First-principles data

PBE0-D3(BJ)/SMD//B3LYP-D4 run on the aqueous cleavage of the In-P bond of InCl2(H2O)-PH2 (a cluster model of InP) by HF, 3 further explicit waters, etchant at 1 mol/L, an alternative to the lowest path found, a path on which the metal first binds the new group (remark: this method missed its lab check; rough, as a constrained structure stands in for a saddle; the metal has fewer neighbors than in many solids, so may react far more easily than its film; the metal may hold too few waters; ωB97M-V's barriers on metals are below measured ones) finished: Gibbs energy barrier at 25 °C (largest rise from the reactants or any minimum reached first) = 56.2 kJ/mol
GGA-PBEsol run on C in Fd-3m, Zn_i diffusion, path: the lowest for long-range travel, charge +2 (remark: the same calculation in r2SCAN missed its lab check) finished: lowest principal value of the saddle's elastic dipole less the ground state's orientation average (positive if it expands the crystal) = -17.7 eV, middle principal value of the saddle's elastic dipole less the ground state's orientation average (positive if it expands the crystal) = 14.4 eV, highest principal value of the saddle's elastic dipole less the ground state's orientation average (positive if it expands the crystal) = 14.4 eV
HSE06 on r2SCAN+rVV10 geometries run on wurtzite AlN doped with Sc (33.3% of all cation sites), with the dopants filling adjacent c-planes in sequence, stress-free, Al32Sc16N48 cell, lowest unconstrained path found for polarization reversal in 48 formula units (remark: not checked against measurements) finished: switching barrier = 55.8 meV per formula unit
RPBE run on [1-100] symmetric tilt grain boundary with (33-64) boundary plane in hcp Ru (remark: not checked against measurements; a lower structure may exist; may depend on the cell's size) finished: work of separation = 4.27 J/m²
r2SCAN+rVV10 run on amorphous SiBCN with 8% H (modelled as Si28B24N54C8H10), reaction Si-N + HF → Si-F + H-N of one molecule with one Si-N bond, at one 1.86 Å bond picked for a low transition state, with the attacked Si bonded to 3 N and 1 C, and the leaving N to 3 Si at angles of 107° and 119° to the bond, at the transition state (remark: the glass is a bond-switching model; the attacked bond doesn't fully break) finished: Bader charge of the attacked Si = 2.89 e, Bader charge of the leaving N = -2.13 e, Bader charge of the molecule's F = -0.80 e, Bader charge of the transferred H = 0.61 e
scalar-relativistic CCSD(T) run on isolated neutral O–As atom pair, lowest electronic state found, head-on collision, by centre-of-mass energy (remark: not checked against measurements) finished: distance of closest approach (at 1 eV) = 1.280 Å, distance of closest approach (at 3 eV) = 1.242 Å, distance of closest approach (at 10 eV) = 1.152 Å, distance of closest approach (at 30 eV) = 1.017 Å, distance of closest approach (at 100 eV) = 0.819 Å, distance of closest approach (at 300 eV) = 0.603 Å
HSE06 ΔSCF on r2SCAN geometries run on AlAs, O substitutional on As (O_As), charge +1, atom: As with 4 Al at 2.39 to 2.49 Å, 4.6 Å from the defect (remark: such values missed their lab check) finished: core-level As 3d binding-energy shift (relative to the perfect crystal) = 0.50 eV
r2SCAN+rVV10 run on non-crystalline Al2O3 with 7.2 OH groups per square nanometre and Ru(EtCp) grafted onto O by reaction of 1,1′-diethylruthenocene with a surface O-H group (EtCpH eliminated), reaction Ru(EtCp)* + H2 → RuH(EtCp)* + H* (with that H on an atom that held the fragment), 1.11 nm² cell (remark: not checked against measurements; one patch of a glass that a learned potential made; the adsorbed molecule has a nearly broken bond; the slab has a lower form) finished: activation barrier (from the adsorbed state) = 0.82 eV